r2SCAN+rVV10 gives La<sub>4</sub>IrTeSe<sub>2</sub> (No. 10) an interband ε2 (0.5 eV) of 30, an interband ε2 (0.75 eV) of 15, an interband ε2 (1 eV) of 7.9, an interband ε2 (1.25 eV) of 4.9, an interband ε2 (1.5 eV) of 4.8 and an interband ε2 (2 eV) of 3.4. r2SCAN meta-GGA gives Ca<sub>3</sub>PtAl<sub>3</sub>Sn<sub>2</sub> (No. 189) an interband ε2 (0.5 eV) of 8.8, an interband ε2 (0.75 eV) of 7.0, an interband ε2 (1 eV) of 15, an interband ε2 (1.25 eV) of 31, an interband ε2 (1.5 eV) of 31 and an interband ε2 (2 eV) of 26. r2SCAN+rVV10 shifted to the HSE06 gap predicts that RbLuTe<sub>2</sub> (No. 194) has a computed onset above band gap of 1.03 eV, an onset of direct absorption at 10 per μm of 3.18 eV, a direct absorption at 589 nm of 0.00 per μm and an efficiency of an ideal solar cell 0.5 μm thick by direct absorption of 2.4 %. r2SCAN meta-GGA gives LaFe<sub>4</sub>Si<sub>4</sub> (No. 87) a plasma frequency of 2.20 eV, a rms Fermi velocity of 2.04 ×10⁵ m/s, a resistivity times mean free path of 23.2 ×10⁻¹⁶ Ω m², a lowest plasma frequency of 1.73 eV, a highest plasma frequency of 2.40 eV and a resistivity times mean free path along best axis of 20.0 ×10⁻¹⁶ Ω m². r2SCAN+rVV10 predicts that CdSnBr<sub>4</sub> (No. 12) has a hole mass (at 5° from the normal to the ab plane) of 0.51 m_e, a hole mass (along b) of 1.3 m_e and a hole mass (at 5° from a) of 1.7 m_e. r2SCAN meta-GGA predicts that SrPt<sub>3</sub>Si<sub>2</sub> (No. 194) has an absorption of a small sphere in water (400 to 700 nm) of 24 μm²/μm³ and an absorption of a small sphere in water (700 to 1350 nm) of 3.0 μm²/μm³. r2SCAN meta-GGA predicts that Li<sub>2</sub>UZrO<sub>6</sub> (No. 146) has a formation energy of -3.1 eV/atom. r2SCAN meta-GGA predicts that CsKPbF<sub>6</sub> (No. 149) has a nearest neighbours (Pb–F) of 2.08 Å, a nearest neighbours (K–F) of 2.64 Å and a nearest neighbours (Cs–F) of 3.02 Å. r2SCAN meta-GGA gives RhZn<sub>2</sub>Al<sub>6</sub> (No. 189) a reflectance (450 nm) of 71 %, a reflectance (550 nm) of 70 %, a reflectance (633 nm) of 68 % and a reflectance (650 nm) of 68 %. r2SCAN shifted to the HSE06 gap + SOC predicts that Li<sub>2</sub>Pb<sub>3</sub>Cl<sub>8</sub> (No. 12) has a refractive index at 589 nm (nearly perpendicular to the bc plane) of 1.97, a refractive index at 589 nm (along b) of 2.04 and a refractive index at 589 nm (at 5° from c) of 2.05. r2SCAN meta-GGA gives BaTiSi3O9 (P-6c2) a field gradient Vzz (Ba) of 15.0 ×10²¹ V/m², a field gradient's asymmetry (Ba) of 0.00, a quadrupole coupling size (Ba) of 85.6 MHz, a highest NQR line (Ba) of 42.8 MHz, a field gradient Vzz (Ti) of -0.43 ×10²¹ V/m² and a field gradient's asymmetry (Ti) of 0.00. r2SCAN meta-GGA predicts that SrYGa<sub>3</sub> (No. 63) has an interband ε2 (3 eV) of 11 and an interband ε2 (5 eV) of 7.6. r2SCAN meta-GGA gives PdIn<sub>6</sub>Ge<sub>2</sub> (No. 189) a mean Bader basin volume (Pd) of 21.4 Å³, a mean Bader basin volume (In) of 22.4 Å³ and a mean Bader basin volume (Ge) of 24.2 Å³. r2SCAN meta-GGA predicts that CsCr<sub>5</sub>S<sub>8</sub> (No. 12) has a mean Bader basin volume (Cs) of 32.2 Å³, a mean Bader basin volume (Cr) of 9.7 Å³ and a mean Bader basin volume (S) of 23.7 Å³. r2SCAN+U gives InTiF<sub>4</sub> (No. 15) a net magnetic moment of 0.2 μB/atom. r2SCAN shifted to the HSE06 gap predicts that Zr2Ni2AlBi (I-42d) has a refractive index at long wavelengths of 4.62, an electronic permittivity of 21.4, a refractive index at 589 nm of 4.73, a birefringence at long wavelengths of 0.027, a birefringence at 589 nm of 0.242 and an onset of direct absorption at 1 per μm of 0.80 eV. r2SCAN meta-GGA gives YSc3O6 (P21/m) a mean Bader basin volume (Y) of 11.8 Å³, a mean Bader basin volume (Sc) of 8.4 Å³ and a mean Bader basin volume (O) of 13.0 Å³. r2SCAN meta-GGA gives Sr<sub>3</sub>Pd<sub>2</sub>Zn<sub>9</sub> (No. 71) an electrons per atom (filled shells, Pd 4d) of 9.6, a band centre from the Fermi level (filled shells, Pd 4d) of -3.01 eV, an electrons per atom (filled shells, Zn 3d) of 10 and a band centre from the Fermi level (filled shells, Zn 3d) of -7.40 eV. r2SCAN meta-GGA gives Ca5Ti2N6 (P-1) an elastic constant (C24) of 1.2 GPa, an elastic constant (C25) of 12.5 GPa, an elastic constant (C26) of -22.8 GPa, an elastic constant (C34) of -14.5 GPa, an elastic constant (C35) of -5.8 GPa and an elastic constant (C36) of -3.3 GPa. r2SCAN meta-GGA gives YRuSi<sub>3</sub> (No. 107) a unscreened plasma energy of free electrons of 4.42 eV, a least unscreened plasma energy over polarisations of 4.00 eV, a lowest plasmon of 18.05 eV, a plasmonic quality −ε1/ε2 at 633 nm of 0.01, a sunlight absorbed by an opaque piece of 43 % and a daylight through a 10 nm film of 20 %. r2SCAN meta-GGA gives CaNiRhP2 (I-4m2) a bulk modulus of 134 GPa. r2SCAN+U+rVV10 gives ordered Hf<sub>0.5</sub>Ti<sub>0.5</sub>I<sub>3</sub> (No. 12) a formation energy of -1.0 eV/atom. r2SCAN meta-GGA predicts that HfTi<sub>4</sub>N<sub>6</sub> (No. 63) has a resistivity times mean free path along worst axis of 52.1 ×10⁻¹⁶ Ω m². r2SCAN shifted to the HSE06 gap gives Na<sub>4</sub>BiSc<sub>3</sub>S<sub>8</sub> (No. 166) a refractive index at 589 nm (across c) of 2.71 and a refractive index at 589 nm (along c) of 2.41.